At the DFT (LDA) level, TiNiCuAl in P4mm shows a magnetization M of 0.00 μ_B/atom.